Simulation summary

SnCuO2 (P4mm) by r2SCAN+D3(BJ)-ATM (remark: doubtful: it relaxed to a cell whose proportions differ from the given one's by over 8%) -> density of states at the Fermi level 0.214 states/eV per atom, mean Fermi velocity 5.573 10⁵ m/s
ZrTa (Cmmm), (010) slab, t_film = 7.2 Å by GGA-PBEsol (remark: doubtful) -> density of states at the Fermi level 1.696 states/eV per atom